Computed values

HfSnO4(010) in Cmmm, #65, 13.7 Å film | PBEsol | ionization potential: 7.36 eV
GaAl2As2Sb in P3m1, #156, Ga_Al⁰ defect (next to 1 As and 3 Sb), 24-atom cell | PBEsol | mean outward shift of the defect site's first shell of neighbours: -0.009 Å | largest shift of a host atom: 0.031 Å
GeO2, (001) film, about 9 Å thick | r²SCAN | electron affinity: 6.06 eV
Bi2Nb2TeSe7 in Pm | LDA (remark: doubtful: it includes the strain energy of another functional's geometry) | energy of mixing from BiNbTe4 and BiNbSe4 in the Pmn21 structure: 0.218 meV/atom
ordered InP0.25As0.5Sb0.25 in Amm2, #38, Sn_As defect, 12.5% Sn | PBE | lattice constant a: 4.430 Å | lattice constant b: 8.862 Å | lattice constant c: 12.58 Å | mean distance from the doped site to its 4 nearest neighbours: 2.811 Å | change in volume per atom: 1.279 %
TiTaSi2 in Immm, #71, Sb_Si defect, under +1% of biaxial strain in the (010) plane (on the ordered crystal's own axes), 1 in 16 | PBEsol | density of states within about 0.4 eV of the Fermi level: 0.524 states/eV per atom
PtNiSi2 in Pmc21, (010) surface, 5.8 Å film | PBEsol | density of states within about 0.2 eV of the Fermi level: 0.633 states/eV per atom
Sc2InAl3N6 in P31m, #157 | PBE | electron effective mass: 0.34 m_e